r²SCAN+D3(BJ) gives H4MnSOCl2 (C2) an average distance d_avg from O to the 2 nearest atoms of 0.971 angstrom and an average distance d_avg from S to the 2 nearest atoms of 1.347 angstrom.
r2SCAN predicts that IrBaSO (P21/m, no. 11) has an average distance d_avg from O to the 2 nearest atoms of 2.042 angstrom and an average distance d_avg from S to the 2 nearest atoms of 2.323 angstrom.